First-principles data

Crystal, Symmetry, Functional, Energy of formation [eV/atom], measured
U3VSb5, P63/mcm, r2SCAN+rVV10, -0.6, -
CaCrO2, P4/mmm, r2SCAN+U, -2.6, -
barium fluoride, P-62m, DFT-PBE, -3.8, BaF2 (Fm-3m): formation enthalpy -1209 kJ/mol (298 K)
B2 LuAu, Pm-3m, DFT-r2SCAN, -0.9, -
paraelectric antimony sulfoiodide, Pnma, optB86b-vdW, -0.3, SbSI (phase not stated): formation enthalpy -25.4 kcal/mol (vapour pressure measurement)
Ti3Re3Si2B, P3, DFT-r2SCAN, -0.7, -
cesium tungstate, Fddd, r2SCAN+rVV10, -2.4, -
LiPuSb, P6_3/mmc, DFT-PBE, -0.7, -
KAg8Mn4Cl24, C2/m, r2SCAN+U+rVV10, -0.9, -
Sr2Zn3As2O2, I4/mmm, r2SCAN+rVV10, -1.5, -
Mo3Ru3H4, P3m1, DFT-r2SCAN, 0.0, -
Sr2CrRuO6, P6_3mc, DFT-r2SCAN, -2.4, -
HgGaCl4, P-1, rev-vdW-DF2, -1.1, -
Li2MgGe, P63mc, DFT-HSE06, -0.4, -
LiMoF4, I4_1md, r2SCAN+U, -2.9, -
ScV6Ge6, P6/mmm, DFT-r2SCAN, -0.5, -